Computed values

SnCP₂H₅I₃ (space group Amm2) by r²SCAN -> energy of formation -0.01 eV/atom
wurtzite carborundum by PBE+D3 (remark: doubtful: it includes the strain energy of another functional's geometry) -> energy of formation -0.28 eV/atom; vs lab value: SiC (β, cubic, F-43m): formation enthalpy -65.3 kJ/mol (298 K)
Si₂CGe (space group R3m) by r2SCAN+SOC (remark: doubtful: it includes the strain energy of another functional's geometry) -> energy of formation 0.31 eV/atom
TiCoNiAl (space group P4mm) by GGA-PBEsol -> energy of formation -0.51 eV/atom
Ir2Ni (space group P-3m1) by PET-OMat-S (machine-learned potential) -> energy of formation 0.02 eV/atom
AlBNAs (space group P-6m2) by PBE+D3(BJ) -> energy of formation -0.17 eV/atom
CdMn₂ZnSe₄ (space group Pm) by GGA-PBEsol (remark: not the ground state; doubtful: it includes the strain energy of another functional's geometry) -> energy of formation -0.37 eV/atom
Sc₂In₂BN₅ (space group Cm) by MS2 (remark: doubtful: it includes the strain energy of another functional's geometry) -> energy of formation -0.64 eV/atom
Pb₂Si₄C₃Ge₃ (space group P3m1) by PET-OMat-S (machine-learned potential) (remark: doubtful: it includes the strain energy of another functional's geometry) -> energy of formation 0.55 eV/atom
Zr₅TiN₆ (space group C2/m) by GGA-PBEsol -> energy of formation -1.93 eV/atom
Cu₂OSe (space group R-3m) by revPBE -> energy of formation -0.12 eV/atom
SnSi₃C₄ (space group Amm2) by r²SCAN -> energy of formation 0.03 eV/atom